First-principles data

Formula	Space group	System	Functional	Mean electron mass [electron masses]
mercury(I) bromide	I4/mmm	uniaxial strain ε = +0.8% along [100]	rev-vdW-DF2	0.32